DFT results

| Compound | Space group | Case | Functional | Remark | Result |
|---|---|---|---|---|---|
| La2CoPdGe4Si2 | P4mm | 2 + 2 superlattice | HSE06 | doubtful: it includes the strain energy of another functional's geometry | formation enthalpy -0.7 eV/atom |
| Cr3Fe3N2 | P312 | 2 + 2 superlattice | PBEsol | - | DOS near E_F (about ±0.4 eV) 1.029 states/eV per atom; spin polarization around the Fermi energy -10.11 %; highest spin moment of any atom 1.844 μ_B |
| Ir2PtNi | I-4m2 | - | PET-OMat-S (machine-learned potential) | - | C44 140.3 GPa; highest Gamma-point phonon wavenumber of the calculated cell 218.8 cm^-1; ν (Hill average) 0.303; aggregate compressional wave velocity V_P 4.775 km s⁻¹; transverse elastic wave velocity in the polycrystal 2.539 km s⁻¹; Debye temperature from elastic constants 351.2 K |
| LiIr2Si | Fm-3m | - | SevenNet-0 (machine-learned potential) | - | formation enthalpy -0.7 eV/atom |
| ZnCN2 | R-3m | - | PET-MAD-S 1.6 (machine-learned potential) | - | C44 18.60 GPa; highest Gamma-point phonon wavenumber of the calculated cell 2011 cm^-1; ν (Hill average) 0.359 |
| NaBC | P63/mmc | - | r²SCAN | doubtful | electron effective mass m* 0.42 m_e |
| ordered AlAs0.5P0.5 | P-6m2 | 3 + 3 superlattice | r²SCAN | - | bulk elastic modulus 103 GPa |
| ScInNb2O8 | P2 | 1 + 1 superlattice | r²SCAN | - | electron effective mass m* 1.10 m_e |